{"compound": "AlNi6Ge", "space_group": "#123", "method": "DFT-r2SCAN", "mean atomic volume [A^3/atom]": 11.0}
{"compound": "Rh5B2", "space_group": "#15", "method": "DFT-r2SCAN", "net magnetic moment μ [μB/atom]": 0.00}
{"compound": "CdAlSbTe", "space_group": "R3m", "system": "neutral Cd vacancy, Cd-rich", "method": "r²SCAN+rVV10", "defect formation energy [eV]": 2.19}
{"compound": "Nb6KS8", "space_group": "#147", "method": "DFT-r2SCAN", "volumetric mass density [g/cc]": 5.12, "E_compound − E_competing phases [meV atom⁻¹]": -61, "cohesive energy (E_coh) [eV per atom]": 5.54, "density of states at the Fermi level [per eV per atom]": 0.14}